First-principles data

Crystal; System; Method; Remark; Result
gas-phase reaction CH3CH(CH3)NCHCHNC(CH2)CH3 → CH3C(CH2)NCHCHNH + CH3CHCH2; -; r²SCAN+rVV10//PBE0-D3(BJ); not checked against measurements; heat of reaction, ΔH, at 298 K 102.3 kJ/mol
gas-phase reaction Al(dmap)Cl2 → Al(CH3NCH2CH(CH3)O)Cl2 + CH3; dmap: 1-dimethylamino-2-propoxide; PBE0-D3(BJ); not checked against measurements; "heat of reaction, ΔH, at 298 K 316.2 kJ/mol; entropy of reaction at 298 K and 1 bar 193 J/(mol K)"
gas-phase reaction Zr(MeCp)(OiPr)3 → Zr(MeCp)H(OiPr)2 + Me2CO; -; PBE0-D3(BJ); not checked against measurements; "ΔrH(298 K) 206.5 kJ/mol; entropy of reaction at 298 K and 1 bar 179 J/(mol K)"
gas-phase abstraction Pt(MeCp)(CH3)3 + Cl → Pt(cyclo[C(CH2)CHCHCHCH])(CH3)3 + HCl; -; r²SCAN-D4//ωB97X-D3(BJ); the same calculation in ωB97M-V missed its lab check on transition metals' reaction enthalpies; reaction enthalpy ΔHr (298 K) -67.3 kJ/mol
the gas-phase reaction CH3C(CH3)NC(CH3)O → CH3C(CH3)N + CH3CO; -; r²SCAN+rVV10//PBE0-D3(BJ); not checked against measurements; heat of reaction, ΔH, at 298 K 305.8 kJ/mol
gas-phase reaction Ru(EtCp)(dmpd) + Si(OH)4 → Ru(OSi(OH)3)(EtCp) + Hdmpd; "second reactant: a molecular model of a silanol, in a model with no Si-H; surface modeled: silica; Hdmpd: 2,4-dimethyl-1,3-pentadiene, dmpd: 2,4-dimethylpentadienyl"; ωB97M-V//ωB97X-D3(BJ); "not checked against measurements; the new group bends back onto the metal, which a surface may not allow"; "reaction enthalpy ΔHr (298 K) 142.0 kJ/mol; ΔGr at 1 bar and 100 °C 125.2 kJ/mol; ΔGr at 1 bar and 200 °C 121.8 kJ/mol; ΔGr at 1 bar and 300 °C 118.6 kJ/mol; ΔGr at 1 bar and 400 °C 115.7 kJ/mol"
gas-phase reaction Ni(EtCp)2 + NH3 → Ni(EtCp)(NH2) + EtCpH; -; PBE0-D3(BJ); not checked against measurements; "ΔrH(298 K) 119.4 kJ/mol; entropy of reaction at 298 K and 1 bar 52 J/(mol K)"
gas-phase reaction MoCl5 + cyclo[OSiH2OSiH2OSiH2] → Mo(OSiH2OSiH2OSiH2Cl)Cl4; "second reactant: a molecular model of a siloxane ring of three Si; surface modeled: silica"; r²SCAN-D4//ωB97X-D3(BJ); "not checked against measurements; the new group bends back onto the metal, which a surface may not allow; the bond is only partly broken in the product"; reaction enthalpy ΔHr (298 K) -42.6 kJ/mol
gas-phase ligand exchange Ru(Me-amd)2(CO)2 + Al(CH3)3 → Ru(Me-amd)(CH3)(CO)2 + Al(Me-amd)(CH3)2; Me-amd: N,N'-dimethylacetamidinate; PW6B95-D3(BJ)//ωB97X-D3(BJ) (ωB97X-V for some structures); not checked against measurements; reaction enthalpy ΔHr (298 K) -68.3 kJ/mol
TaI5 + AlH3 → TaHI4 + AlH2I (gas-phase ligand exchange); -; ωB97M-V//ωB97X-D3(BJ); not checked against measurements; "reaction enthalpy ΔHr (298 K) -62.2 kJ/mol; ΔGr at 1 bar and 100 °C -73.7 kJ/mol; ΔGr at 1 bar and 200 °C -77.1 kJ/mol; ΔGr at 1 bar and 300 °C -80.7 kJ/mol; ΔGr at 1 bar and 400 °C -84.2 kJ/mol"
gas-phase reaction SiClI3 → SiClI2 + I; -; optB88-vdW//PBE0-D3(BJ); -; heat of reaction, ΔH, at 298 K 256.3 kJ/mol
gas-phase reaction SiCl(CH3)3 + Si(NH2)(OSiH3)3 → Si(CH3)3(NHSi(OSiH3)3) + HCl; "second reactant: a molecular model of an amino group on oxide; surface modeled: silicon oxynitride"; r²SCAN-D4//ωB97X-D3(BJ); not checked against measurements; reaction enthalpy ΔHr (298 K) 37.8 kJ/mol
gas-phase reaction SiH3(NMe2) + H2O → SiH3(OH) + HNMe2; -; r²SCAN-D4//PBE0-D3(BJ); not checked against measurements; ΔrH(298 K) -36.7 kJ/mol
gas-phase reaction Hf(N(CH3)2)3Cp → Hf(N(CH3)2)2(CH3N)Cp + CH3; -; ωB97M(2)//PBE0-D3(BJ); not checked against measurements; heat of reaction, ΔH, at 298 K 345.8 kJ/mol
gas-phase ligand exchange ZnCl2 + Zn(C2H5)2 → Zn(C2H5)Cl + Zn(C2H5)Cl; -; CCSD(T)//ωB97X-D3(BJ); not checked against measurements; reaction enthalpy ΔHr (298 K) -36.0 kJ/mol
gas-phase reaction TeH(tBu) → Te + isobutane; -; ωB97M(2)//PBE0-D3(BJ); "not checked against measurements; spin-orbit coupling is treated only roughly"; ΔrH(298 K) 78.0 kJ/mol
gas-phase reaction MoOF4 + B(OH)(OSiH3)2 → Mo(OB(OSiH3)2)(OH)F4; "second reactant: a molecular model of boron's hydroxyl; surface modeled: silica"; ωB97M-V//ωB97X-D3(BJ); not checked against measurements; "reaction enthalpy ΔHr (298 K) 39.1 kJ/mol; ΔGr at 1 bar and 100 °C 106.2 kJ/mol; ΔGr at 1 bar and 200 °C 125.0 kJ/mol; ΔGr at 1 bar and 300 °C 143.7 kJ/mol; ΔGr at 1 bar and 400 °C 162.3 kJ/mol"
gas-phase reaction MoO3 → MoO2 + O; -; rev-vdW-DF2//PBE0-D3(BJ); not checked against measurements; heat of reaction, ΔH, at 298 K 638.9 kJ/mol
the gas-phase ligand exchange SiCl4 + Al(N(CH3)2)3 → SiCl3N(CH3)2 + Al(N(CH3)2)2Cl; -; PBE0-D3(BJ)//ωB97X-D3(BJ); not checked against measurements; reaction enthalpy ΔHr (298 K) -73.0 kJ/mol
gas-phase reaction AlH2(CH3O) → AlH(CH3O) + H; -; PBE0-D3(BJ); not checked against measurements; "heat of reaction, ΔH, at 298 K 332.5 kJ/mol; entropy of reaction at 298 K and 1 bar 117 J/(mol K)"
the gas-phase reaction Y(dmap)3 + H2O → Y(OH)(dmap)2 + Hdmap; dmap: 1-dimethylamino-2-propoxo; PBE0-D3(BJ); not checked against measurements; "ΔrH(298 K) 42.2 kJ/mol; entropy of reaction at 298 K and 1 bar 67 J/(mol K)"
the gas-phase reaction In(NEtMe)3 + H2S → In(NEtMe)2(SH) + HNEtMe; -; ωB97M(2)//PBE0-D3(BJ); not checked against measurements; ΔrH(298 K) -83.6 kJ/mol
gas-phase reaction CH3C(NH)NH2 → CH2C(NH)NH2 + H; -; ωB97M-V//PBE0-D3(BJ); not checked against measurements; heat of reaction, ΔH, at 298 K 400.7 kJ/mol
the gas-phase reaction AlH2(EtCp) → AlH2(CH3) + cyclo[C(CH2)CHCHCHCH]; -; ωB97M-V//PBE0-D3(BJ); not checked against measurements; heat of reaction, ΔH, at 298 K 166.0 kJ/mol
gas-phase reaction Ru(CH2CHCHCH2)(PhEt) → Ru(PhEt) + CH2CHCHCH2; PhEt: ethylbenzene; r²SCAN+rVV10//PBE0-D3(BJ); not checked against measurements; heat of reaction, ΔH, at 298 K 371.1 kJ/mol
gas-phase reaction Sb(NMe2)3 + NH3 → Sb(NH2)(NMe2)2 + HNMe2; -; r²SCAN-D4//PBE0-D3(BJ); not checked against measurements; ΔrH(298 K) 5.8 kJ/mol
RhCl3 + AlH3 → RhHCl2 + AlH2Cl (gas-phase ligand exchange); -; r²SCAN-D4//ωB97X-D3(BJ); "not checked against measurements; a ground state's spin is unsure"; reaction enthalpy ΔHr (298 K) -189.0 kJ/mol
the gas-phase reaction cyclo[CH(CH(CH3)2)CH2CH2CH(CH3)CH2CH2] → cyclo[CH(CH(CH3)2)CH2CH2CH(CH3)CHCH] + H2; -; r²SCAN+rVV10//PBE0-D3(BJ); not checked against measurements; heat of reaction, ΔH, at 298 K 117.0 kJ/mol
vapor-phase Si2H6 addition to MoO2Br2 producing Mo(SiH3O)2Br2; -; ωB97M-V//ωB97X-D3(BJ); not checked against measurements; "reaction enthalpy ΔHr (298 K) -202.9 kJ/mol; ΔGr at 1 bar and 100 °C -150.2 kJ/mol; ΔGr at 1 bar and 200 °C -134.3 kJ/mol; ΔGr at 1 bar and 300 °C -118.1 kJ/mol; ΔGr at 1 bar and 400 °C -101.9 kJ/mol"
gas-phase oxidative addition Ir(EtCp) + SiH2Cl2 → Ir(SiH2Cl)(EtCp)Cl; -; r²SCAN-D4//ωB97X-D3(BJ); "the same calculation in ωB97M-V missed its lab check on transition metals' reaction enthalpies; strong spin-orbit coupling is left out"; reaction enthalpy ΔHr (298 K) -328.5 kJ/mol
gas-phase reaction Ru(EtCp)2 → Ru(EtCp) + EtCp; -; CCSD(T)//PBE0-D3(BJ); not checked against measurements; heat of reaction, ΔH, at 298 K 611.4 kJ/mol
gas-phase reaction Cu(OiPr) → CuH + Me2CO; -; CCSD(T)//PBE0-D3(BJ); not checked against measurements; ΔrH(298 K) 52.1 kJ/mol